formula & symmetry & case & theory & remark & result \\
\hline
Ag₈Cr & I4/mmm, tetragonal & - & r²SCAN & - & net magnetization 0.50 μB per atom \\
ZrSi₄C₅ & P3m1, trigonal & same cell size and shape as TiSi₄C₅ & PBEsol & without LO-TO splitting & highest phonon wavenumber at q = 0 (without LO–TO splitting) 944 1/cm \\
HgNO₂ & P2₁/c, monoclinic & - & rVV10 & - & calculated energy band gap 1.76 eV \\
InAu & I4₁/amd, tetragonal & - & LDA & - & V/N 19.1 Å³ per atom \\